First-principles data

With r2SCAN+rVV10, we obtain for the reaction OH* + EtSH → SEt* + H2O (EtSH = ethanethiol) on amorphous SiO₂ surface with an OH density of 4.1 nm⁻² (1.45 nm² cell) (remark: one patch of a glass that a learned potential made; the slab has a lower form) a length of the new Si-S bond in the product of 2.12 Å.